formula	symmetry	case	measured	method	remark	theoretical Eg [eV]
NiBa2Si2	Cmcm	-	-	DFT (r2SCAN)	-	0.00
NiMg2Ge	P63/mmc	-	-	DFT (r2SCAN)	-	0.00
calcium indium sulfide	P-3m1	-	CaIn2S4 (Fd-3m): band gap = 1.98 eV	hybrid DFT (HSE06)	-	1.58
ThS2O8	I-4m2	-	-	hybrid DFT (HSE06)	-	7.07
α-cadmium sulphate	-	-	-	GW (G0W0 from r2SCAN)	-	6.40
Nb4Ba3O12	Im-3m	-	-	DFT (r2SCAN)	-	0.00
CuB4AsS3	Pm	-	-	DFT (r2SCAN)	-	0.95
K2TlInTe4	I-42m	-	-	hybrid DFT (HSE06)	-	1.06
AlCsH2	Cmcm	-	-	hybrid DFT (HSE06)	-	1.40
cubic sodium chlorate	-	-	-	DD-r2SCANH	-	10.36
Ga2Mg2BaN4	P4/m	-	-	hybrid DFT (HSE06)	-	2.86
AlPt2Ca	R-3m	-	-	DFT (r2SCAN)	-	0.00
arsenic pentachloride	P-43m	-	-	r2SCAN+rVV10	-	1.71
PrMn2As3O12	C2/c	-	-	DFT (r2SCAN)	4f levels left out	0.65
K3La3Te2S4	P-3m1	-	-	hybrid DFT (HSE06)	-	2.15
PdCs3H3	P4/mmm	-	-	hybrid DFT (HSE06)	-	1.90
BaBiCuS3	Cmcm	-	-	hybrid DFT (HSE06)	-	2.22
Hf2MgO5	Cc	no spin	-	DFT (r2SCAN)	-	3.92
FeMnSe2	R3m	-	-	hybrid DFT (HSE06)	-	2.70
Mn2YLaO6	R3	-	-	r2SCAN+U	-	0.21
LuAuAl	P-6m2	no spin	-	DFT (r2SCAN)	-	0.00
LuF3	Pnma	-	-	r2SCAN+rVV10	-	8.28
lutetium oxyfluoride	P4/nmm	-	-	hybrid DFT (HSE06)	-	6.22
Cs2CuAuO2	Imm2	-	-	HSE06+D3	-	2.36
rock-salt barium sulphide	-	start: r²SCAN	band gap = 3.8 eV (rock salt, indirect)	GW (G0W0 from r2SCAN)	-	3.87
TcCuSr2O5	Pmmm	-	-	DFT (r2SCAN)	-	0.00
Cs3BiF6	P21/c	-	-	DFT (PBE)	-	4.95
WAl2O6	P-31m	-	-	DFT (r2SCAN)	-	2.82
BiAgOBr2	P21/m	-	-	r2SCAN+rVV10	-	0.97
W4TaSiB2	C2/m	no spin	-	DFT (PBE)	-	0.00
cesium hexafluoroiodate(V)	Fm-3m	-	-	hybrid DFT (HSE06)	-	5.45
AlSiN2H	Pca21	-	-	DFT (PBE)	-	4.74